r2SCAN+rVV10 gives a neutral missing Pd atom (next to 2 Mg, 4 Mn and 6 Pd) in MgMn₂Pd₅ (I4/mmm) (32-atom simulation cell, with respect to the elemental phases) (remark: doubtful: it includes the strain energy of another functional's geometry) an E_f of 1.9 eV.